Q: What does GGA-PBE give for Cs<sub>2</sub>TlInI<sub>4</sub> [P2/m, #10]?
A: The energy of mixing from CsTlI2 and CsInI2 in the P-3m1 structure is 0.071 meV/atom.

Q: What does DFT-LDA give for hexagonal close-packed Zn?
A: The density of states within about 0.4 eV of the Fermi level is 0.186 states/eV per atom.